## monoclinic VKTeO5 [#14], spin-paired calculation
r2SCAN results
ρ: 3.73 g/cc
E_coh: 4.72 eV/atom

## tetragonal PdSiI4 [#82]
r2SCAN+rVV10 results
ρ: 5.04 g/cc
energy relative to the most stable decomposition products: 280 meV/atom
E_coh: 2.64 eV/atom

## orthorhombic Sn3CuRu2Nb3 [#44]
r2SCAN results
ρ: 8.58 g/cc
energy relative to the most stable decomposition products: 34 meV/atom
E_coh: 5.29 eV/atom

## orthorhombic rubidium stannate [#63]
r2SCAN results
ρ: 4.88 g/cc
energy relative to the most stable decomposition products: -43 meV/atom
E_coh: 3.97 eV/atom

## InTe3 [P-3m1]
rev-vdW-DF2 results
ρ: 5.79 g/cc
energy relative to the most stable decomposition products: 94 meV/atom
electronic density of states at the Fermi level N(E_F): 0.06 per eV per atom

## orthorhombic Pd6GdCa [#51]
r2SCAN results
ρ: 10.04 g/cc
energy relative to the most stable decomposition products: 26 meV/atom
E_coh: 4.52 eV/atom
electronic density of states at the Fermi level N(E_F): 0.60 per eV per atom

## InHf2SbO8 [C2/c]
r2SCAN results
ρ: 8.21 g/cc
energy relative to the most stable decomposition products: 20 meV/atom
E_coh: 6.11 eV/atom

## TlLaF4 [P4/mmm]
r2SCAN results
ρ: 6.30 g/cc
energy relative to the most stable decomposition products: 40 meV/atom
E_coh: 5.18 eV/atom

## LiRhSe2 [R-3m]
r2SCAN results
ρ: 6.04 g/cc
energy relative to the most stable decomposition products: 56 meV/atom
E_coh: 3.83 eV/atom

## cubic Pb4OF6 [#215]
r2SCAN results
ρ: 7.72 g/cc
E_coh: 4.06 eV/atom

## Na3TcO5 [P4/nmm]
r2SCAN+rVV10 results
ρ: 3.11 g/cc
energy relative to the most stable decomposition products: 52 meV/atom
E_coh: 4.44 eV/atom

## tetragonal Ca4OF6 [#137]
r2SCAN results
ρ: 3.05 g/cc
energy relative to the most stable decomposition products: 26 meV/atom
E_coh: 5.53 eV/atom

## tetragonal PbPd2La2 [#127]
r2SCAN results
ρ: 9.17 g/cc
energy relative to the most stable decomposition products: -40 meV/atom
E_coh: 4.68 eV/atom
electronic density of states at the Fermi level N(E_F): 0.54 per eV per atom

## orthorhombic GaNiLa [#62]
r2SCAN results
ρ: 7.56 g/cc
energy relative to the most stable decomposition products: 41 meV/atom
E_coh: 4.38 eV/atom
electronic density of states at the Fermi level N(E_F): 0.62 per eV per atom

## orthorhombic Ga3Re [#63]
r2SCAN results
ρ: 10.19 g/cc
energy relative to the most stable decomposition products: 80 meV/atom
E_coh: 4.07 eV/atom
electronic density of states at the Fermi level N(E_F): 0.07 per eV per atom

## alpha-dilanthanum trisulfide
r2SCAN+rVV10 results
ρ: 4.98 g/cc
energy relative to the most stable decomposition products: -77 meV/atom
E_coh: 6.08 eV/atom
experiment: density 4.9 g/cm³ (α, pycnometry); La2S3 (phase not stated): cohesive energy 6.04 eV per atom (heats of formation)

## CsYMgSe3 [Cmcm]
r2SCAN results
ρ: 4.20 g/cc
energy relative to the most stable decomposition products: -2 meV/atom
E_coh: 4.20 eV/atom

## rhombohedral HgSrI [#166]
r2SCAN results
ρ: 5.86 g/cc
energy relative to the most stable decomposition products: 97 meV/atom
E_coh: 2.33 eV/atom
electronic density of states at the Fermi level N(E_F): 0.44 per eV per atom

## cubic Al4EuLa [#216]
r2SCAN results
ρ: 5.02 g/cc
energy relative to the most stable decomposition products: -4 meV/atom
E_coh: 3.91 eV/atom
electronic density of states at the Fermi level N(E_F): 0.52 per eV per atom

## tetragonal CoGdP2 [#129]
r2SCAN results
ρ: 6.91 g/cc
energy relative to the most stable decomposition products: 72 meV/atom
E_coh: 4.96 eV/atom
electronic density of states at the Fermi level N(E_F): 0.30 per eV per atom

## orthorhombic Sc5Si6 [#65]
r2SCAN results
ρ: 3.34 g/cc
energy relative to the most stable decomposition products: 29 meV/atom
E_coh: 5.14 eV/atom
electronic density of states at the Fermi level N(E_F): 0.37 per eV per atom

## tetragonal Au2Rh3Hf4Na [#123]
r2SCAN results
ρ: 12.85 g/cc
energy relative to the most stable decomposition products: 81 meV/atom
E_coh: 5.65 eV/atom
electronic density of states at the Fermi level N(E_F): 0.64 per eV per atom

## tetragonal calcium nickel nitride [#131]
r2SCAN results
ρ: 4.28 g/cc
E_coh: 4.60 eV/atom

## orthorhombic Re2LuC2 [#63]
r2SCAN results
ρ: 14.85 g/cc
E_coh: 6.98 eV/atom
electronic density of states at the Fermi level N(E_F): 0.402 per eV per atom